Simulation summary

r2SCAN gives C49 HfSi₂ a r2SCAN work of adhesion to Al(111) of 1.55 J/m^2, an interfacial energy with Al(111) (r2SCAN) of 0.82 J/m^2 and a wetting ratio W_ad/2γ with Al(111) (r²SCAN) of 0.82.
r2SCAN predicts that C49 ZrSi₂ (partner: Al(111), face: (0 0 1)) has a r2SCAN work of adhesion to Al(111) of 1.70 J/m^2, a wetting ratio W_ad/2γ with Al(111) (r²SCAN) of 0.90 and an interfacial energy with Al(111) (r2SCAN) of 0.79 J/m^2.
r2SCAN predicts that Sc₂CuAl₃ [R3̄m, no. 166] (partner: Al(111), face: (0 0 1)) has a r2SCAN work of adhesion to Al(111) of 2.99 J/m^2.
r2SCAN predicts that Hf₃C₂S [P6₃/mmc, no. 194] has a r2SCAN work of adhesion to Al(111) of 0.74 J/m^2.
r2SCAN gives Ti4GeN3 [P63/mmc] a r2SCAN work of adhesion to Al(111) of 0.79 J/m^2.